Simulation summary

| Formula | Symmetry | Case | Theory | Remark | Result |
|---|---|---|---|---|---|
| Mg4ScZn5 | P4/mmm | - | MS-PBEl | doubtful: it includes the strain energy of another functional's geometry | formation energy -0.16 eV/atom |
| HgBr2 | P-3m1 | sheet, 4 layers | LDA | - | electron affinity χ 5.53 eV |
| Cs2NaAuF6 | I4/mmm | S substituting for F (6-fold site), 1 in 18 | OFR2 | - | net spin magnetisation per cell 1 Bohr magnetons; maximum site-projected spin moment 0.490 Bohr magnetons |
| Cs4CdNi3F12 | R-3m | Al_Ni (site 1 of 2), substitution level 1/6 | r²SCAN | - | a 6.237 angstrom; c 30.00 angstrom; average of the 6 shortest interatomic distances from the doping site 1.816 angstrom; change in average atomic volume 1.288 % |
| ScGeTe | P4/nmm | (1 0 0) surface plane, 9.6 Å thick film | r²SCAN+SOC | - | work function Φ 4.54 eV |
| Nb3Ru | Cmcm | (0 0 1) surface plane, 4.5 Å thick film | r²SCAN | - | ⟨d_NN⟩ 2.590 angstrom; slab thickness between the outermost nuclei 2.239 angstrom; closest atom–atom distance 2.540 angstrom |
| HfIrGa5 | P4/mmm | Hf_i^0, supercell of 28 atoms | r²SCAN-L | - | electronic density of states near the Fermi level (within about 0.4 eV) 0.354 states/eV per atom |
| IrCo5 | Cm | (0 1 0) surface plane, 5.1 Å thick film | GGA-PBEsol | - | work function Φ 4.73 eV |
| MoSTe | P6_3mc | N_S, substitution level 1/8 | r²SCAN+D3(BJ) | - | a 3.336 angstrom; c 13.04 angstrom; average of the 3 shortest interatomic distances from the doping site 1.994 angstrom; change in average atomic volume -0.955 % |
| Ta2CoSi2 | C2/m | (1 0 0) surface plane, 8.4 Å thick film | HSE06 | doubtful: it includes the strain energy of another functional's geometry | E_surf 2.72 J/m^2 |
| CaLaBi6 | P4/mmm | Vac_Bi^0 (next to 8 Bi and 4 La), 32-site supercell, all Δμ = 0 relative to the elemental phases | r²SCAN+D3(BJ) | doubtful | defect formation energy 0.57 eV |
| h-gallium telluride | - | - | rVV10 | - | electronic density of states near the Fermi level (within about 0.4 eV) 0.044 states/eV per atom |